DFT results

a-HfO2 with a surface OH coverage of 6.7 per nm², reaction [C4H9S]* + HfCl4 → Cl* + [C4H9S]HfCl3 at a full inhibitor layer of butanethiol (bound by BuSH + OH* → C4H9S* + H2O; 3.3 per nm²), supercell area 1.19 nm², p_gas = 10 Pa / transition-state theory on rev-vdW-DF2//r2SCAN+rVV10 (remark: not checked against measurements; from a constrained structure, not a true saddle; one patch of a glass that a learned potential made; the products lie above the transition state; with estimated vibrations) / log10[k(250 °C)/s⁻¹] for the adsorbed precursor state reacting 2.9
freestanding (100)-oriented cubic fluorite CeO2 (Fm-3m) film 6 cation layers thick, 4 H2O adsorbed on each surface per 29 Å² cell / r2SCAN+rVV10 (remark: not checked against measurements; some molecules are loosely bound and turn easily; sensitive to the arrangement of H; the k-mesh can miss a band edge) / energy from the valence band maximum to the vacuum level (average of both surfaces) 7.33 eV / average electron affinity (EA) of the top and bottom surfaces 5.10 eV / computed band gap Eg (counting any surface states) 2.23 eV
alpha-quartz SiO2 (P3221), H on O's site / HSE06 (remark: the host's gap may be too narrow; this method missed its lab check) / (0/+1) donor level above the valence band 4.98 eV / (0/+1) donor level below the conduction band 2.84 eV / (-1/0) acceptor level above the valence band 5.26 eV / (-1/0) acceptor level below the conduction band 2.56 eV
CH2-bridged OSG (SiCOH) with CH2 at 25% of the bridging sites (modeled as Si32C16O48H32), reaction Si-O + HBr → Si-Br + H-O of one molecule with one Si-O bond, single site chosen for a low-energy product: bond length 1.62 Å, Si under attack with 4 O neighbors, departing O with 2 Si neighbors and a bond angle of 131° / r2SCAN+rVV10 (remark: barely checked against measurements; the glass is a bond-switching model; probably about 0.2 eV too low, to judge by coupled cluster on molecules; the highest of 2 saddles) / reaction barrier measured from the free molecule and the empty glass 1.46 eV / barrier height from the molecule's lowest-energy configuration adjacent to the bond 1.92 eV
CF3CO⁺ + CF3 dissociation channel of isolated (CF3)2CO⁺, parent molecule: hexafluoroacetone / ωB97M-V//ωB97X-D3(BJ) (remark: not checked against measurements) / D(0 K) 0.87 eV
Co at the Σ7 (0001) twist grain boundary in hcp Ru, A = 1.33 nm² per solute / r2SCAN (remark: only its sign was checked against measurements) / free-surface minus interface segregation energy per solute atom (Rice-Wang, negative = embrittling), with the most stable site on either fracture surface -0.08 eV / change in work of separation per area, solute in the most favourable surface site on either side of the fracture -0.01 J m-2
diamond cubic silicon, interstitial vanadium atom, charge +2, spin 3/2, about Td symmetry, nucleus: Si with 4 Si at 2.35 to 2.36 Å, 5.96 Å from the atom with the most spin, mean of 12 alike / PBEsol on HSE06 geometries / Voronoi spin population of the atom 0.007 electrons
H-containing amorphous SiOCN (11 at.% H, simulated as Si40O40N18C10H14), one H2 molecule, most stable site in a single supercell, center 2.95 Å from the nearest unperturbed host atom, shortest guest–host distance d(H–H) = 2.84 Å / r2SCAN+rVV10 (remark: not checked against measurements; the glass is a bond-switching model) / binding energy of the dissolved species in the host (free gas as zero, negative if bound) -0.14 eV / zero-point energy (ZPE) contribution to the energy of solution 0.05 eV
monoclinic Hf0.5Zr0.5O2, space group P21/c, doped with erbium (6.25% of cation sites) and containing 1.56% compensating oxygen vacancies, εxx = εyy = 0% referred to the polar phase's (001) plane, this phase's own lowest-energy orientation, one SQS realization, Hf15Zr15Er2O63 / r2SCAN+rVV10 (remark: not checked against measurements) / ⟨ε^S⟩, static relative permittivity 18.0 / clamped static out-of-plane κ for the long axis along the film normal and the 2-fold axis in the film plane 15.5 / orientationally averaged ε∞ 4.68 / lowest principal clamped static permittivity ε^S 15.2 / middle eigenvalue of the static dielectric tensor at fixed strain 19.2 / largest principal low-frequency dielectric constant, clamped (fixed strain) 19.7
gas-phase dissociation In(hmds) → In + hmds, hmds: bis(trimethylsilyl)amido / PBE0-D3(BJ)//ωB97X-D3(BJ) (remark: not checked against measurements) / 0 K bond dissociation energy 3.39 eV
BIrLi (Fddd, no. 70), r2SCAN-relaxed structure, a < b < c / r2SCAN / Sharvin conductance per unit area through the (111) plane 0.139 ×10¹⁵ S/m²
amorphous mixed oxide of indium, gallium and zinc in the atomic proportions 4:1:1, O atom (bonded to 2 In, 1 Ga and 1 Zn; 2.77 Å from the defect) at an O vacancy holding one H (charge -1; as H on metal; the missing O was bonded to 1 In and 2 Ga; nearest metals Zn at 1.7 Å, In at 1.8 Å, In at 2.3 Å, In at 2.4 Å and Ga at 3.5 Å) / r2SCAN (remark: such values missed their lab check; a learned potential made the glass; metals trap two of the electrons, and in HSE06 such forms are almost never as stable as charge +1) / oxygen-17 quadrupolar coupling C_Q 3.20 MHz / asymmetry ηQ of the quadrupole coupling tensor 0.63
ZnInGaO4 (indium gallium zinc oxide) (R3m, no. 160), substitutional B on the Ga site (BGa), ordered model, q = +2, B relaxed off-site / PBEsol / minimum principal value of the onsite force-constant tensor Φii of the boron atom 20.6 eV/Å² / B self-force constant in the principal direction of intermediate stiffness 25.6 eV/Å² / maximum principal value of the onsite force-constant tensor Φii of the boron atom 29.3 eV/Å²
CsCl-type GaIr, cell and coordinates from the r²SCAN meta-GGA / r2SCAN / ⟨vF⟩ 9.01 ×10⁵ m/s
CoSi2 (cobalt disilicide) (Fm-3m, no. 225), Mg diffusion via vacancies, substitutional on the Si site, paired with V_Si / optB86b-vdW on r2SCAN geometries (remark: the same calculation in r2SCAN missed its lab check; an upper bound) / diffusion activation energy at constant vacancy concentration 1.42 eV
gaseous Nb(SiH3)Cl4, name: tetrachloro(silyl)niobium / ωB97X-D3(BJ) / widest Cl–Nb–Si angle 117 °